Computed values

| crystal | symmetry | case | theory | remark | result |
|---|---|---|---|---|---|
| cubic In₂O₃ | - | complex formed by substitutional C on the O site and substitutional F on the O site, charge 0, spin 1/2, about C1 symmetry, nucleus: In with 1 C at 2.11 Å and 4 O at 2.14 to 2.28 Å, 2.11 Å from the atom with the most spin | PBEsol on HSE06 geometries | this charge is never the stable one | ¹¹⁵In nuclear quadrupole coupling constant -419 MHz; spin density integrated over the atom's Voronoi cell 0.007 electrons |
| product-side complex on the gas-phase ligand-exchange pathway from MoF₆ + In(CH₃)₃ to Mo(CH₃)F₅ + In(CH₃)₂F | - | in the singlet electronic state | PW6B95-D3(BJ)//ωB97X-D3(BJ) | not checked against measurements | ΔH_298 with respect to the isolated reactants -133.2 kJ mol⁻¹ |
| hydroxylated α-Al₂O₃(0001) surface with 15.3 bridging OH groups per nm² | - | C atom (in a molecule with no bond to the surface; bonded to H, 2 C and Hf; one of 8 alike) of intact adsorbed Hf(MeCp)2Me(OMe), at a coverage of 0.73/nm² | r²SCAN on r²SCAN+rVV10 geometries | - | initial-state Bader charge of C (no core hole) -0.15 e; Bader charge on C in the core-hole state, including the charge of the hole -1.25 e; change in adsorbate Bader electron population from the ground state to the core-hole state (overestimates electron transfer) 0.06; max–min spread in initial-state C 1s chemical shifts among like atoms 0.32 eV |
| amorphous HfO₂ with 6.7 F atoms/nm² | - | surface Hf atom (bonded to 3 O and 2 F, and to F of the adsorbate; 3.4 Å below the adsorbate-free surface's top heavy atom) beside reacted NF3 (split into NO (with O from the slab, with no bond to the surface) and 3 × F (on Hf)), at a coverage of 0.84/nm² | HSE06 ΔSCF on r²SCAN+rVV10 geometries | its lab check passed, but had no case like this; one small patch, and a learned potential made the glass; the surface is metastable, as it has a lower form; its calibration, in a metal, may not carry over; other products may be lower; less sure for a transition metal in a compound | BE(Hf 4f7/2) relative to E_vac of the surface prior to adsorption (single-line experimental calibration) 23.10 eV |
| Lu–Re pair (neutral atoms, isolated) | - | lowest-energy state found, separate α and β spatial orbitals | scalar-relativistic r²SCAN | - | N↑ − N↓ at 1 Å separation 0.00; N↑ − N↓ at 1.1 Å separation 0.00; N↑ − N↓ at 1.2 Å separation 0.00; N↑ − N↓ at 1.3 Å separation 0.00; N↑ − N↓ at 1.4 Å separation 0.00; N↑ − N↓ at 1.5 Å separation 0.00 |
| As₂Se₃ (amorphous) | - | one Ar atom, at the limiting aperture of a single model cell, centered 1.73 Å from the closest atom of the undeformed glass, with a nearest contact of 3.21 Å from diffusant Ar to network As | r²SCAN+rVV10 | a learned potential made the glass; the top is approximate, as no saddle converged | distance covered in the barrier-crossing hop 3.5 Å; maximum host-atom displacement between the endpoints of the migration step 2.0 Å; diffusion barrier of that individual hop from its less stable site, with coarser settings 0.28 eV; Em of that single hop from its lower-energy site (coarser settings) 0.47 eV |
| the gas-phase dissociation RhCp(vtms)(CO)⁺ → RhCp(CO)⁺ + SiMe3(vinyl) | - | vtms: vinyltrimethylsilane | ωB97M-V//ωB97X-D3(BJ) | not checked against measurements | 0 K dissociation energy 1.95 eV |
| SnF₄(001) | - | reaction Sn* + F* + CH3SH(g) → Sn(SCH3)* + HF(g) at a top Sn atom (originally bonded to 6 F), 1.65 nm^2 surface supercell | rev-vdW-DF2//r²SCAN+rVV10 | not checked against measurements | reaction energy of the ligand's uptake -0.54 eV |
| amorphous indium gallium oxide with an atomic In:Ga ratio of 1:1 | - | O atom (bonded to 3 In and 1 Ga; 3.20 Å from the defect) at interstitial H (charge +1; as a hydroxyl; nearest metals Ga at 2.4 Å, Ga at 2.5 Å, In at 2.6 Å, In at 2.6 Å and In at 2.7 Å) | r2SCAN | not checked against measurements; a learned potential made the glass; without the cell's charged background, about 0.2 eV higher per unit of positive charge; with the core hole its sign may differ | O 1s XPS binding energy shift (initial-state approximation) referenced to the mean of all O sites in the defect-free film 0.34 eV; ΔEB(O 1s, initial state) with respect to the same site in the defect-free cell 0.03 eV |
| Si0.5Ge0.5(100)-(2×1), with one H on each dimer atom, then modified (H replaced by Cl: 4.9 per nm²) | - | recoil ejection of SiCl from the surface, kick along the outward normal to the group SiCl as a whole, which has 3 Si-Ge bonds to the surface and whose Si lies 2.03 Å below the highest atom, 1.22 nm² cell at 0 K | r²SCAN+rVV10 on r²SCAN geometries | not checked against measurements | frozen-geometry removal energy E_rem of neutral SiCl 6.03 eV |
| hydroxylated α-quartz SiO₂(0001) (9.7 geminal silanols/nm²) | - | etch step (*O)SiF3 + HCl(g) + NH3(g) → *OH + NH3(g) + SiClF3(g) (HCl breaking the last Si-O back bond, with NH3 as the proton's relay; once the site has reacted with 1 HF), supercell cross-section 1.44 nm² | HSE06-D3(BJ)//r²SCAN+rVV10 | r2SCAN+rVV10 missed its lab check on barriers; a barrierless path may exist; a higher saddle may lie on the way; the saddle covers only a later part of the step; the saddle covers only part of the step | ΔE‡_rev (adsorbed products → TS) 0.50 eV |
| PdSi | Pnma | free-standing (010) nanofilm (thickness 0.17 nm), 1-atomic-layer slab | r2SCAN | this method missed its lab check on elements' work functions; as cut, the layer is separate chains rather than a bonded sheet; partly reconstructed from the ideal cut | work function Φ 4.70 eV |